{"formula": "a 2-atom Nb cluster on bare GaAs(110)", "case": "unreacted with the surface", "xc": "HSE06+D3(BJ)//r²SCAN+rVV10", "remark": "the same calculation in r2SCAN+rVV10 missed its lab check; an atom lies within the surface; rests on an intact structure that is metastable against reacting with the surface", "energy of the heaped or upright form less the flat-lying form [eV]": -0.29}
{"formula": "Mg_n cluster (n = 5) on silylated α-cristobalite SiO₂(101) (OSiMe3 coverage 2.4 nm⁻², OH coverage 2.4 nm⁻²)", "case": "unreacted with the surface", "xc": "PBEsol", "remark": "the same calculation in r2SCAN+rVV10 missed its lab check; may include a change of the surface itself; an atom lies within the surface; rests on an intact structure that is metastable against reacting with the surface; the flat form isn't level", "energy of the heaped or upright form less the flat-lying form [eV]": -0.72}
{"formula": "2-atom Rh cluster on CH₃-terminated Si(111), with one CH₃ per top-layer Si atom", "case": "unreacted with the surface", "xc": "r²SCAN+rVV10", "remark": "this method missed its lab check; may include a change of the surface itself; an atom lies within the surface; the lowest form lies wholly beneath the top layer; the two forms lie at unlike depths, so it's no preference of shape", "energy of the heaped or upright form less the flat-lying form [eV]": 5.71}
{"formula": "Au2 cluster adsorbed on clean RuO₂(110)", "case": "unreacted with the surface", "xc": "PBEsol", "remark": "the same calculation in r2SCAN+rVV10 missed its lab check; the slab's magnetism may be an artefact", "energy of the heaped or upright form less the flat-lying form [eV]": 1.42}
{"formula": "cluster of 4 Mn atoms on Pt(111)", "case": "unreacted with the surface", "xc": "PBEsol", "remark": "the same calculation in r2SCAN+rVV10 missed its lab check", "energy of the heaped or upright form less the flat-lying form [eV]": 2.05}
{"formula": "Pd6 cluster adsorbed on clean TaC(100)", "case": "unreacted with the surface", "xc": "PBEsol", "remark": "the same calculation in r2SCAN+rVV10 missed its lab check", "energy of the heaped or upright form less the flat-lying form [eV]": 0.28}
{"formula": "6-atom Mn cluster on θ-TaN(0001) with a full layer of NH in the sites of the next N", "case": "unreacted with the surface", "xc": "PBEsol", "remark": "the same calculation in r2SCAN+rVV10 missed its lab check; a larger cell may hold a lower, longer shape; rests on an intact structure that is metastable against reacting with the surface; its magnetic state differs between methods; an idealized termination", "energy of the heaped or upright form less the flat-lying form [eV]": -3.77}
{"formula": "Mn_4 cluster on uncovered β-Si₃N₄(0001)", "case": "unreacted with the surface", "xc": "PBEsol", "remark": "the same calculation in r2SCAN+rVV10 missed its lab check; an atom lies within the surface; its magnetic state differs between methods; the surface is metastable, as it has a lower form; the flat form isn't level", "energy of the heaped or upright form less the flat-lying form [eV]": 0.86}
{"formula": "Co_4 on clean monoclinic ZrO₂(1̄11)", "case": "unreacted with the surface", "xc": "rev-vdW-DF2", "remark": "the same calculation in r2SCAN+rVV10 missed its lab check", "energy of the heaped or upright form less the flat-lying form [eV]": -0.30}
{"formula": "supported Sn_3 cluster on a single layer of MoSe₂", "case": "unreacted with the surface", "xc": "r²SCAN+rVV10", "remark": "this method missed its lab check", "energy of the heaped or upright form less the flat-lying form [eV]": 0.31}
{"formula": "cluster of 6 palladium atoms on a bare (101̄0)-oriented wurtzite ZnO substrate", "case": "unreacted with the surface", "xc": "PBEsol", "remark": "the same calculation in r2SCAN+rVV10 missed its lab check", "energy of the heaped or upright form less the flat-lying form [eV]": -0.33}
{"formula": "Al_5/1T-SnS₂ (monolayer)", "case": "unreacted with the surface", "xc": "r²SCAN+rVV10", "remark": "this method missed its lab check; a larger cell may hold a lower, longer shape; rests on an intact structure that is metastable against reacting with the surface", "energy of the heaped or upright form less the flat-lying form [eV]": -0.21}